Calculated properties

SH/H-terminated Ge(100)-(2×1), one of each per dimer, with all SH groups on the same side of the dimer row, reaction S-H* + WF6 → S-WF5* + HF (first ligand exchange), 1.28 nm² slab cell by transition-state theory on HSE06-D3(BJ)//r²SCAN+rVV10 (remark: r2SCAN+rVV10 missed its lab check on barriers) → base-10 logarithm of the rate constant (s⁻¹) at 300 °C, with the adsorbed state as the initial state 2.0, base-10 logarithm of the rate constant (s⁻¹) at 400 °C, with the adsorbed state as the initial state 3.2
H_i in a-In-Hf-Zn-O (In:Hf:Zn = 3:1:2), realization no. 1 of the 145-atom cell by DD-PBE0 + transition-state theory with r²SCAN prefactors (remark: a learned potential made the glass; the activation energy is too high, to judge by measurements on In-Ga-Zn oxides) → activation energy of diffusion for the defect in the +1 charge state, 100–400 °C 1.12 eV, common logarithm of the pre-exponential diffusion constant D₀ in cm² s⁻¹, charge state +1, 100 to 400 °C -1.9
near-interface Zn_Si in an a-SiO2/a-InGaZnO4 stack, z = 1.0 Å into a-SiO2 (z = 0 at interface 1), bonding neighbors: 4 O by HISS (remark: one site in one model; includes a wider rearrangement of the stack; involves a charge at which the stack's own anions bond to each other; not converged with the cell's size; the same calculation in HSE06 missed its lab check) → disproportionation energy U_eff for 2 D^q → D^(q+1) + D^(q−1), q = +1 2.00 eV, disproportionation energy U_eff for 2 D^q → D^(q+1) + D^(q−1), q = 0 -2.45 eV
Al(C2H5)3 adsorbed on the I-precovered Al-terminated θ-CuAl2(001) surface (6.2 I atoms/nm²), simulation cell of 1.46 nm² in the surface plane by optB88-vdW//rev-vdW-DF2 (remark: the same calculation in rev-vdW-DF2 missed its lab check on clean surfaces; it binds differently on the clean surface) → change in adsorption energy relative to the clean surface (positive = weaker binding) 0.46 eV
orthorhombic RhSi (rhodium monosilicide) (space group Pnma, orthorhombic), isolated 0.46 nm thick (010) slab, conduction along [001] at 300 K, 3 atomic planes thick by RPBE on rescaled r²SCAN geometries (remark: not checked against measurements; functionals differ widely on its moments) → ballistic conductance per unit width 3.51 G₀/nm, ballistic conductance normalised to cross-sectional area 0.580 ×10¹⁵ S/m², ballistic conductance per unit area normalised by its bulk value 2.55, fraction of bulk conductivity at the same constant scattering time 2.62, majority-spin ballistic conductance fraction G_maj/(G_maj + G_min) 55 %
2×1 reconstruction of the clean Ge(001) surface, reaction SiH4(g) → SiH3* + H* (dissociative adsorption; SiH3 goes to the Ge atom and H to the B atom) at the two atoms of one dimer (bare Ge and bare B), 2.56 nm² slab cell by r²SCAN+rVV10 → zero-point energy correction to the reaction energy from the separated reactants to the product 0.08 eV
hexagonal La2O3 (space group P-3m1), Pt on La's site by r²SCAN with HSE06 band edges → zero-phonon line energy E_ZPL for capture of an electron by the defect with charge +1 3.38 eV, reorganisation energy λ for electron capture by a centre of charge +1 2.60 eV, average phonon energy for electron capture in charge state +1 34 meV, classical ΔEb for nonradiative electron capture at charge +1 0.06 eV
SrTiO3 in the cubic Pm-3m structure with 12.5% of the Sr atoms replaced by Y (2.1×10²¹ cm⁻³), periodic dopants in the neutral charge state, lattice vectors of the r2SCAN-relaxed undoped host, spin-orbit effects omitted by HSE06 on r²SCAN geometries (remark: not checked against measurements) → computed band gap Eg of the undoped host 3.307 eV
cubic InP (indium monophosphide) (space group F-43m, cubic), In-site Be at a perfect (undissociated) screw dislocation, Burgers vector 1/2⟨110⟩, line along ⟨110⟩, core structure: glide set, reconstructed with a double period, one defect per 16.7 Å of line by r²SCAN (remark: this method missed its lab check in Si) → dislocation binding energy with the Fermi level at the middle of the band gap, positive if attractive, defect charge -1 in the bulk and +1 at the dislocation core 0.53 eV, binding energy to the dislocation in charge state -1 (positive = attractive) 0.24 eV
amorphous multicomponent oxide with In, Ga and Zn cations in a mole ratio of 3:1:1, Zn atom (bonded to 4 O at 1.89 to 2.03 Å), sample 6, generated by quenching, no defect introduced by LAK on r²SCAN geometries (remark: such values missed their lab check; a learned potential made the glass) → electric quadrupole interaction constant C_Q(⁶⁷Zn) 28.4 MHz
gaseous HfCp2F2, name: bis(cyclopentadienyl)difluorohafnium by binary-encounter-Bethe (BEB) theory on G0W0 levels//ωB97X-D3(BJ) (remark: not checked against measurements) → Maxwell-averaged electron ionisation rate coefficient ⟨σv⟩ at Te = 2 eV 8.4e-16 m³/s, Maxwell-averaged electron ionisation rate coefficient ⟨σv⟩ at Te = 3 eV 6.2e-15 m³/s, Maxwell-averaged electron ionisation rate coefficient ⟨σv⟩ at Te = 5 eV 3.8e-14 m³/s, Maxwell-averaged electron ionisation rate coefficient ⟨σv⟩ at Te = 10 eV 2e-13 m³/s
In-Zn-O in the amorphous phase (In:Zn at. ratio 2:1), In atom (bonded to 5 O; to 6 O without the defect; 2.51 Å from the defect) at an O vacancy (charge +2; the missing O was bonded to 4 In and 1 Zn; nearest metals Zn at 2.3 Å, In at 2.4 Å, In at 2.4 Å, In at 2.5 Å and In at 2.8 Å) by r²SCAN (remark: such values missed their lab check, which had only other elements; a learned potential made the glass; includes a lasting rearrangement of the glass) → C_Q(¹¹⁵In) -296 MHz, EFG asymmetry parameter η 0.49
amorphous In-Ga-Zn oxide (In:Ga:Zn = 2:3:1), O atom (neighbours Ga at 1.79 Å (which has 4 O), In at 2.01 Å (5 O), Zn at 2.03 Å (5 O); 2.15 Å from the defect) at an O vacancy holding one H (charge +1; as H on metal; the missing O was bonded to 2 In and 2 Ga; nearest metals In at 2.1 Å, Ga at 2.2 Å, Ga at 2.4 Å, In at 2.5 Å and Zn at 2.9 Å) by LAK ΔSCF on r²SCAN geometries (remark: not checked against measurements; a learned potential made the glass; without the cell's charged background, about 0.2 eV higher per unit of positive charge) → O 1s XPS binding energy shift vs. the mean over O atoms in the defect-free film -0.44 eV
the product complex of the gas-phase ligand exchange Co(Me-amd)2 + Al(CH3)3 → Co(Me-amd)(CH3) + Al(Me-amd)(CH3)2, quartet; Me-amd: N,N'-dimethylacetamidinate by ωB97X-D3(BJ) → aluminum–nitrogen distance for the bond that the reaction forms 1.96 angstrom, aluminum-nitrogen bond order from Mayer analysis for the bond that the reaction forms 0.55
bilayer of H-WSTe (Te-W-S from the bottom) on H-WSTe (S-W-Te from the bottom) in AbA BaB stacking, stacking notation starts at the bottom, capitals mark anions by rev-vdW-DF2 (remark: not checked against measurements) → computed VBM–CBM gap 1.04 eV
N on Si's site near the interface of Si3N4 on Si(001), 9.0 Å into the Si from interface 2 by r²SCAN (remark: one site in one model; one charge is only metastable; the same calculation in HSE06 missed its lab check) → ε(+1/0) − E_VBM, Si -0.14 eV
gas-phase reaction Ir(Me-amd)(CO)2 + CH3 → Ir(CH3NC(CH3)NCH2)(CO)2 + CH4, Me-amd: N,N'-dimethylacetamidinate by ωB97X-D3(BJ) → distance between the C and H atoms of the reacting bond in the first reactant 1.10 angstrom, C–H Mayer bond order in the first reactant (reacting bond) 0.95, Hirshfeld charge of Ir in the first reactant 0.06 e, reaction-centre C charge in the first reactant by Hirshfeld partitioning -0.07 e
fluorinated monoclinic HfO2(-111) surface with 18.3 F atoms per nm², recoil ejection of HfF from the surface, HfF (bridging ligands included) given a 22.25 eV kick normal to and out of the surface, 4 Hf-O, 3 Hf-F and 1 F-Hf bonds to the surface, Hf lying 2.72 Å below the top atom, 1.31 nm² lateral cell, 0 K, one MD run, desorbing fragment = kicked atoms with retained ligands, minus any that broke loose by r²SCAN molecular dynamics (remark: may be off, as the trajectory didn't conserve energy well) → E_kin,n of the outgoing fragment at 247.39 fs 2.88 eV, E_kin,n of the outgoing fragment at 285.38 fs 1.64 eV, E_kin,n of the outgoing fragment at 327 fs 1.86 eV, E_kin,n of the outgoing fragment at 367.49 fs 1.56 eV
zinc-blende GaAs (space group F-43m), As on Ga's site next to a vacancy of Ga, net spin 2 μB at charge +1 and 1 μB at charge 0 by HSE06 (remark: the same atoms are lower as another defect; the spin is unsure; from an extrapolated curve; such values missed their lab check) → Franck–Condon shift dFC in charge state +1, from the geometry of charge state 0 0.13 eV, Huang–Rhys factor in charge state +1, starting from the geometry of charge state 0 11
CdTe (cadmium(II) telluride), Te_i center, spin-polarized, total moment 0 μB at charge state +2 and 1 μB at charge state +1 by HISS (remark: the same atoms are lower as another defect) → configuration-coordinate difference ΔQ between the q = +2 and q = +1 equilibrium geometries 18.48 amu^½ Å, max. atomic displacement, +2/+1 1.10 angstrom
BH2OC(CH3)(CHC(CH3)(O))(a) → BHOC(CH3)(CHC(CH3)(O))(a) + H(a) on iridium(100) by optB88-vdW//rev-vdW-DF2 (remark: the same calculation in rev-vdW-DF2 missed its lab check; a bond is so stretched that an adsorbate may be little more than its pieces; a lower, chelated state may have been missed; no saddle was found on the path) → E_max(proposed path) − E(adsorbed reactant) 0.00 eV
NiSi2 (nickel disilicide), loosely packed step along the [11-2] direction on the (111) facet, CaF2-type, no reconstruction, terrace ending in a complete Si-Ni-Si sandwich, step one layer high, (597) vicinal, terrace width 13.3 Å, PBEsol ground-state edge termination at intermediate chemical potentials, lowest coordination 5 (Si), stoichiometric, mean over Si with CN 7 (cutoff 2.80 Å) by PBEsol → outward displacement from the bulk position normal to the vicinal surface 0.00 angstrom, average relative bond-length change Δd/d_bulk -0.8 %
H_i in a-In-Ga-Mg-O (In:Ga:Mg = 1:1:1), realization no. 3 of the 154-atom cell by DD-PBE0 + transition-state theory with r²SCAN prefactors (remark: a learned potential made the glass; the activation energy is too high, to judge by measurements on In-Ga-Zn oxides) → lg(D / cm² s⁻¹) at 100 °C for q = +1 -21.2, lg(D / cm² s⁻¹) at 200 °C for q = +1 -16.9, lg(D / cm² s⁻¹) at 300 °C for q = +1 -14.2, lg(D / cm² s⁻¹) at 400 °C for q = +1 -12.2
interstitially incorporated F close to where the SiO2 film meets the Si(001) substrate in model 2, 1.3 Å from interface 1 into the Si, q = +1: bonded to 2 Si, q = -1: bonded to 1 Si by r²SCAN (remark: one site in one model; includes a wider rearrangement of the stack; its rebonding leaves an atom further out short of a bond; the defect moves or rebonds away from this site; its depth differs with its charge; the same calculation in HSE06 missed its lab check) → disproportionation energy U_eff for 2 D^q → D^(q+1) + D^(q−1), q = 0 -0.22 eV